Simulation summary

MgMo2O2(PO4)2 (P1, triclinic) was studied in r2SCAN+U, where its density ρ equals 3.87 g/cm³ and its E_compound − E_competing phases equals 38 meV per atom. TiPt8 intermetallic (I4/mmm, tetragonal) was studied in r2SCAN+rVV10, where its density ρ equals 19.81 g/cm³, its E_compound − E_competing phases equals -39 meV per atom, its atomisation energy per atom equals 6.48 eV atom⁻¹ and its electronic DOS g(EF) equals 0.96 per eV per atom. SrPd2Al (Pnma) was studied in DFT (r2SCAN), where its density ρ equals 6.71 g/cm³, its E_compound − E_competing phases equals 72 meV per atom, its atomisation energy per atom equals 4.12 eV atom⁻¹ and its electronic DOS g(EF) equals 0.43 per eV per atom. Within rev-vdW-DF2, 1T-PtTe2 is found to have a density ρ of 9.93 g/cm³, an E_compound − E_competing phases of -72 meV per atom and an electronic DOS g(EF) of 0.46 per eV per atom. When it is measured, the density is 10.16 g/cm³ (moncheite). Within DFT (r2SCAN), Ca3Ga3TaSi2O14 (P321) is found to have a density ρ of 4.63 g/cm³, an E_compound − E_competing phases of 4 meV per atom and an atomisation energy per atom of 6.03 eV atom⁻¹. In experiments on it, the density is 4.63 g/cm³ (langasite type, single crystal, 298 K). Within r2SCAN+U, the indium vanadium oxide In2V2O7 (C2/m, monoclinic) is found to have a density ρ of 5.02 g/cm³ and an E_compound − E_competing phases of 26 meV per atom. the silver cadmium tin telluride Ag2CdSnTe4 (I-4, tetragonal) was studied in r2SCAN+rVV10, where its density ρ equals 5.95 g/cm³, its E_compound − E_competing phases equals 19 meV per atom and its atomisation energy per atom equals 2.85 eV atom⁻¹. the copper beryllium gallium selenide CuBeGaSe3 (Cm, monoclinic) was studied in DFT (r2SCAN), where its density ρ equals 5.20 g/cm³, its E_compound − E_competing phases equals 27 meV per atom and its atomisation energy per atom equals 3.69 eV atom⁻¹. Within DFT (r2SCAN), HfTi3N4 (Cmmm) is found to have a density ρ of 7.80 g/cm³, an E_compound − E_competing phases of 31 meV per atom, an atomisation energy per atom of 6.86 eV atom⁻¹ and an electronic DOS g(EF) of 0.41 per eV per atom. ordered GeSe0.25S0.75 (P-1, triclinic) was studied in r2SCAN+rVV10, where its density ρ equals 4.44 g/cm³, its E_compound − E_competing phases equals 27 meV per atom and its atomisation energy per atom equals 3.78 eV atom⁻¹. the strontium magnesium silicide SrMgSi2 (Pnma, orthorhombic) was studied in DFT (r2SCAN), where its density ρ equals 3.07 g/cm³, its E_compound − E_competing phases equals -10 meV per atom, its atomisation energy per atom equals 3.62 eV atom⁻¹ and its electronic DOS g(EF) equals 0.13 per eV per atom. Within DFT (r2SCAN), V48N30F (R-3) (no spin) is found to have a density ρ of 6.16 g/cm³, an atomisation energy per atom of 5.79 eV atom⁻¹ and an electronic DOS g(EF) of 0.528 per eV per atom.